First-principles data

Crystal, Symmetry, System, lab value, Theory, Remark, Result
"film of hexagonal Hf(0001) on hexagonal BN(0001), coincidence cell 2", -, -, -, r2SCAN+rVV10, this method failed a lab check: work of separation, separation work 0.709 J/m2
fcc Al(100) contact to orthorhombic SiS₂(010), -, -, -, r2SCAN+rVV10 with HSE06 band edges, this method failed a lab check: a barrier's change between two metals on one substrate, Schottky barrier to the conduction band 1.10 eV; Schottky barrier to the valence band 2.78 eV
cubic InAs(110) on cubic Ca₃BiN(110), -, -, -, r2SCAN+rVV10 with HSE06 band edges, -, valence band step from the substrate to the film -0.583 eV; conduction band step from the substrate to the film -1.00 eV
AlB2-type ZrB₂, -, -, bulk modulus = 218 GPa, r2SCAN, -, bulk modulus K 243 GPa
amorphous ZrO₂/W₃Mo interface, -, -, -, r2SCAN, a learned potential made the glass, separated-electrode WF 4.22 eV; work per unit area to separate the interface without relaxation 3.15 J/m2
In0.125Ga0.875As/In0.0625Al0.3125Ga0.625As0.8125Sb0.1875 on In0.125Al0.875As(001), -, -, -, HSE06 with spin–orbit coupling, -, conduction band step from the first layer to the second layer 0.394 eV; valence band step from the second layer to the first layer -0.0729 eV; computed bandgap of the first layer 1.02 eV; computed bandgap of the second layer 1.34 eV
film of hexagonal Zr(101̄0) on InSe(0001) (P6₃/mmc), -, -, -, r2SCAN+rVV10, -, shortest interfacial contact distance 2.61 Å; interface dipole -1.61 eV
Bi(0001) on Y2Si2O7(111) (thortveitite structure), -, -, -, r2SCAN+rVV10, this method failed a lab check: a work of adhesion's change between two substrates, ideal work of separation (W_sep) 0.370 J/m2; work of adhesion (capped at twice the metal surface energy) 0.368 J/m2
"ZnSe₀.₆₈₇₅Te₀.₃₁₂₅/In₀.₇₅Ga₀.₂₅P, coherently strained to (110)-oriented Hg₀.₅Mg₀.₅S", -, -, -, HSE06 with spin–orbit coupling, this method failed a lab check: barrier for electrons, conduction band step from the first layer to the second layer -0.286 eV
"film of fcc Ag(111) on rhombohedral Ba₃Nb₂O₈(0001), coincidence cell 2", -, -, -, r2SCAN+rVV10, -, shortest interfacial contact distance 2.81 Å; interface dipole 2.15 eV
cubic TaC(100) contact to tetragonal TlAlF₄(001), -, -, -, r2SCAN+rVV10 with HSE06 band edges, this method failed a lab check: a barrier's change between two metals on one substrate, Schottky barrier to the conduction band 1.82 eV; Schottky barrier to the valence band 3.45 eV
Rh(111)/WO₃(001), -, -, -, r2SCAN+rVV10, -, interfacial distance 1.95 Å
Fm-3m Ca(110) on Pnma YScO3(100), -, -, -, r2SCAN+rVV10 with HSE06 band edges, this method failed a lab check: a barrier's change between two metals on one substrate, Schottky barrier to the conduction band 1.70 eV; Schottky barrier to the valence band 4.61 eV
β-In0.25Ga1.75O3/β-AlIn0.5Ga0.5O3 on β-Al0.5In0.5GaO3(010), -, -, -, a dielectric-dependent hybrid with spin–orbit coupling, -, conduction band step from the first layer to the second layer 0.326 eV; computed bandgap of the first layer 4.71 eV; computed bandgap of the second layer 5.07 eV
P63/mmc MnTe(11-20) on Cmmm CdUO4(010), -, -, -, r2SCAN+rVV10, -, separation work 0.687 J/m2; shortest interfacial contact distance 2.03 Å; interface dipole 0.0294 eV
tetragonal AgAlS₂(103) on tetragonal CuInS₂(103), -, -, -, r2SCAN+rVV10 with HSE06 band edges, -, valence band step from the substrate to the film -0.932 eV; conduction band step from the substrate to the film 1.07 eV
Ba6SbP3, P21/m, -, -, "HSE06 with spin-orbit coupling where it matters, over all directions", -, average electron effective mass 0.54 m_e
Pm-3m TmTl(100) on I4mm Pb2ZrTiO6(110) [perovskite (100)], -, -, -, r2SCAN+rVV10 with HSE06 band edges, this method failed a lab check: a barrier's change between two metals on one substrate; 4f levels left out, Schottky barrier to the valence band 3.07 eV
film of hexagonal ZrB₂(101̄1) on cubic Y₂O₃(110), -, -, -, r2SCAN+rVV10, -, shortest interfacial contact distance 1.48 Å; interface dipole 2.60 eV
film of cubic AuZn(100) on cubic BaS(100), -, -, -, r2SCAN+rVV10, -, shortest interfacial contact distance 2.62 Å; interface dipole 2.24 eV
film of tetragonal TiAl₃(001) on sodalite-type Ca₄Al₆O₁₃(100), -, -, -, r2SCAN+rVV10, this method failed a lab check: work of separation, separation work 0.732 J/m2
orthorhombic LaGaO₃(100) on orthorhombic LaFeO₃(100), -, -, -, r2SCAN+rVV10 with HSE06 band edges, -, valence band step from the substrate to the film -1.08 eV; conduction band step from the substrate to the film 0.767 eV
TiNb₂C₂, No. 15, (1 1 1̄) slab, -, r2SCAN, -, surface energy σ 2.32 J/m2
Mo0.75W0.25S2 on MgAl2S4, -, -, -, r2SCAN+rVV10 with HSE06 band edges, this method failed a lab check: barrier for holes, valence band step from the top layer to the bottom layer 0.179 eV
film of monoclinic InGa₃N₄(010) [wurtzite (11-20)] on orthorhombic AlGaN₂(100) [wurtzite (11-20)], -, -, -, r2SCAN+rVV10, -, separation work 4.76 J/m2; shortest interfacial contact distance 1.84 Å; interface dipole 0.0240 eV
NbSe₂–single-layer ZrNCl interface, -, -, -, r2SCAN+rVV10 with HSE06 band edges, "this method failed a lab check: a barrier's change between two contacts, against spectra", Schottky barrier to the conduction band 1.12 eV; Schottky barrier to the valence band 1.76 eV
cubic SrF₂(110) on cubic GaAs(110), -, -, -, r2SCAN+rVV10 with HSE06 band edges, -, valence band step from the substrate to the film -6.24 eV; conduction band step from the substrate to the film 1.53 eV
Heusler Co₂FeGa(100) contact to 1:2 ordered perovskite Ba₃MgNb₂O₉(011̄1), -, -, -, r2SCAN+rVV10 with HSE06 band edges, this method failed a lab check: a barrier's change between two metals on one substrate, Schottky barrier to the conduction band 1.08 eV; Schottky barrier to the valence band 3.18 eV
film of orthorhombic ScGe(010) on perovskite GdScO₃(001), -, -, -, r2SCAN+rVV10, this method failed a lab check: work of separation, separation work 1.50 J/m2
cubic PbS(110) on cubic Cs₂PbCl₆(110), -, -, -, r2SCAN+rVV10 with HSE06 band edges, -, valence band step from the substrate to the film 2.40 eV; conduction band step from the substrate to the film 0.417 eV
Au(111)/tetragonal zirconia-structured HfO₂(001), -, -, -, r2SCAN+rVV10, this method failed a lab check: a work of adhesion's change between two substrates, ideal work of separation (W_sep) 0.560 J/m2; work of adhesion (capped at twice the metal surface energy) 0.565 J/m2; wetting angle 123 deg
film of bcc Ta(110) on trigonal Sm₂O₂Se(011̄1), -, -, -, r2SCAN+rVV10, -, shortest interfacial contact distance 2.07 Å; interface dipole 2.31 eV